{"compound": "NbWMoSe6", "space_group": "Cm", "system": "-2% biaxial strain in the (010) plane", "method": "r2SCAN+D3(BJ)", "density of states within about 0.2 eV of the Fermi level [states/eV per atom]": 0.393, "energy relative to the unstrained cell [meV/atom]": 6.672, "mean in-plane stress, positive in tension [GPa]": -2.670}
{"compound": "BaCo2Si", "space_group": "P63/mmc", "method": "DFT-PBEsol", "bulk modulus [GPa]": 60}
{"compound": "orthorhombic Mn₂C", "space_group": "Pnnm", "method": "PBEsol+DMFT", "largest lasting moment of a d shell in the paramagnet [μB]": 1.949, "largest instantaneous moment of a d shell [μB]": 2.661}
{"compound": "tetragonal Y₄Au₃Zn", "space_group": "P4/mmm", "system": "-3% isotropic strain within the (001) plane", "method": "PET-OMAD-S (machine-learned potential)", "volume [Å³/atom]": 22}